* AlCuNi2 (I-4m2, no. 119): BEEF-vdW resistivity times mean free path, ρλ (in the basal plane) 11.56 10⁻¹⁶ Ω m², resistivity times mean free path, ρλ (along c) 6.220 10⁻¹⁶ Ω m²
* SrBa2S3 (Immm, no. 71): PET-MAD-S 1.6 (machine-learned potential) volume 31 Å³/atom
* Na2RuO2Cl4 (I4/mmm): GW (G0W0 from r2SCAN) computed smallest direct gap 3.906 eV
* PbTl2Cl6 (P-3m1, no. 164): mBEEF formation energy -1.0 eV/atom
* ordered Mg0.5Zn0.5S0.75Se0.25 (Pm, no. 6), uniaxial [010] strain of -0.8%: DFT-HSE06 computed band gap 3.4 eV
* Co3NiGeSi3 (R3, no. 146): SCAN (remark: doubtful: it includes the strain energy of another functional's geometry) formation energy -0.4 eV/atom
* InN (F-43m): DFT-r2SCAN bulk modulus 139 GPa; vs expt.: InN (wurtzite, P63mc): bulk modulus 144 GPa (X-ray diffraction)
* KSeO2F (potassium fluoroselenite) (P2_1/m, no. 11), uniaxial [100] strain of -0.8%: DFT-r2SCAN (remark: without LO-TO splitting) highest zone-center phonon frequency 908 cm-1
* ordered K0.5Na0.5CN (Pmc2_1, no. 26): DFT-r2SCAN mean distance from Na to its 4 nearest neighbours 2.475 Å
* SnCdCu2S2Te2 (Fmm2, no. 42): PET-OMat-S (machine-learned potential) shear modulus (Hill average) 19.64 GPa, Young's modulus (Hill average) 52.26 GPa, Poisson's ratio (Hill average) 0.330, longitudinal speed of sound in a polycrystal 3.794 km/s, transverse speed of sound in a polycrystal 1.910 km/s, elastic Debye temperature 214.9 K
* ordered HgBr1.5I0.5 (Cm, no. 8), external pressure of 1 GPa: SevenNet-l3i5+D3(BJ) (machine-learned potential) (remark: without LO-TO splitting) highest zone-center phonon frequency 207 cm-1
* NbCsOBrCl3 (P1, no. 1), fixed CsVOBrCl3 cell: DFT-HSE06 computed band gap 3.4 eV
* ZnGePAs (R3m), at 4 GPa: PET-OMat-S (machine-learned potential) (remark: without LO-TO splitting) highest zone-center phonon frequency 378 cm-1
* MgBePb2As4 (I-4): DFT-PBEsol shear modulus (Hill average) 23.15 GPa, Young's modulus (Hill average) 60.52 GPa, elastic constant C11 68.81 GPa, elastic constant C12 43.21 GPa, elastic constant C13 41.60 GPa, elastic constant C33 80.29 GPa
* NbNiTe (P3m1, no. 156): BEEF-vdW lowest optical phonon at the zone centre (negative if imaginary) 117.6 cm⁻¹
* AlRh (Cmmm): BEEF-vdW volume 14 Å³/atom
* cubic perovskite strontium metasilicate, uniaxial [110] strain of -1.6%: DFT (LDA) energy relative to the unstrained cell 3.422 meV/atom, uniaxial stress, positive in tension -7.287 GPa
* Ga2O3 (gallium sesquioxide) (R3m, no. 160): DFT-r2SCAN computed band gap 2.7 eV; vs expt.: Ga2O3 (β, C2/m): band gap 4.8 eV (298 K)
* PdO2 (palladium(IV) oxide) (P6_3mc, no. 186), (0001) biaxial strain, ε = +0.5%: rev-vdW-DF2 computed band gap 0.9 eV
* AlB2-type scandium diboride, under biaxial strain of +1.6% in the (0001) plane, other dimensions fixed: DFT-PBEsol (remark: without LO-TO splitting) highest zone-center phonon frequency 723 cm-1
* TiSiC2 (P-4m2, no. 115), uniaxial [001] strain of +1%: DFT-r2SCAN volume 12 Å³/atom
* BiInTe2 (R3m, no. 160): DFT-HSE06 computed smallest direct gap 0.563 eV, hole mass (harmonic mean over directions) 0.185 m_e
* ZnCsSb (R3m, no. 160): TASK hole mass (harmonic mean over directions) 0.144 m_e
* Al6P2AsSb3 (P3m1, no. 156): r2SCAN+D3(BJ) volume 25 Å³/atom
* ordered In0.5Ga0.5At3 (C2, no. 5): BEEF-vdW formation energy -0.6 eV/atom
* InGaZnO4 (indium gallium zinc oxide) (R3m, no. 160), uniaxial [0001] strain of +1%: PBEsol0 computed smallest direct gap 3.577 eV; vs expt.: unstrained InGaZnO4 (R-3m): band gap 3.5 eV (single crystal)
* Nb2ZrN3 (P-6m2, no. 187): DFT-r2SCAN formation energy -1.5 eV/atom
* RuFrF6 (R-3, no. 148): DFT-r2SCAN volume 18 Å³/atom
* half-Heusler lithium zinc arsenide: PBEsol0 computed band gap 2.0 eV; vs expt.: band gap 1.51 eV
* ordered InAs0.25P0.25Sb0.5 (I-4, no. 82): DFT-HSE06 computed band gap 0.5 eV
* RuZn2Ga (P63/mmc): PBEsol+DMFT largest lasting moment of a d shell in the paramagnet 0.068 μB, largest instantaneous moment of a d shell 1.359 μB, mass enhancement of the quasiparticles 1.091
* AlSiP (R3m, no. 160), (11-20) biaxial strain, ε = +0.75%: PET-MAD-S 1.6 (machine-learned potential) energy relative to the unstrained cell 1.261 meV/atom, mean in-plane stress, positive in tension 1.302 GPa